Simulation summary

a-InGaZnO4 at a low density of 5.53 g/cm³, O atom (bonded to 2 In and 1 Zn; 3.81 Å from the defect) at an O vacancy (charge 0; the missing O was bonded to 3 In and 1 Ga; nearest metals In at 2.2 Å, Ga at 2.2 Å, In at 2.4 Å, In at 2.8 Å and In at 3.0 Å) / DFT (r2SCAN) (remark: not checked against measurements; a learned potential made the glass; with the core hole its sign may differ) / initial-state chemical shift of the O 1s binding energy from its mean in the defect-free film: -0.38 eV / initial-state O 1s core-level binding energy shift relative to the same atom in the defect-free structure: 0.20 eV
gaseous CH3CH2CCCH2CH2 / ωB97M-V//ωB97X-D3(BJ) (remark: not checked against measurements) / AEA: 0.17 eV
amorphous Ga-Zn-O with Ga:Zn = 2:1, O atom (bonded to 2 Ga and 2 Zn; 2.91 Å from the defect) at an O vacancy holding two H (charge 0; as two H on metals; the missing O was bonded to 3 Ga; nearest metals Ga at 1.6 Å, Ga at 2.2 Å, Ga at 3.1 Å, Zn at 3.2 Å and Ga at 3.3 Å) / DFT (r2SCAN) (remark: not checked against measurements; a learned potential made the glass; with the core hole its sign may differ) / initial-state chemical shift of the O 1s binding energy from its mean in the defect-free film: 0.40 eV / initial-state O 1s core-level binding energy shift relative to the same atom in the defect-free structure: 0.54 eV
clean (0001) surface of ruthenium, 2,2,6,6-tetramethyl-3,5-heptanedione (enol) adsorbed, surface cell area 1.57 nm² / r²SCAN+rVV10 / nearest-neighbour distance from the molecule's C to surface Ru: 2.15 angstrom / nearest-neighbour distance from the molecule's O to surface Ru: 2.03 angstrom / relative lengthening of the molecule's most elongated C-O bond upon adsorption: 11 % / Bader charge of the adsorbate: -0.77 e